hafnium silicate [P21] by HSE06 => calculated widest band gap in the vicinity of the Fermi level 6.298 eV, calculated gap between the highest occupied and lowest unoccupied levels 6.298 eV [lab value: HfSiO4 (amorphous): band gap 6.0 eV]